First-principles data

r²SCAN+rVV10 predicts that I4/mmm WSi2(001) on R-3m CuRhO2(10-14) (remark: this method failed a lab check: work of separation) has a work of separation per unit area of 2.79 J/m2.
r²SCAN+rVV10 shifted to the HSE06 gap predicts that I1 O1 Th1 (space group R$\bar{3}$m, rhombohedral) has an α at 589 nm (direct transitions only) of 17 per μm.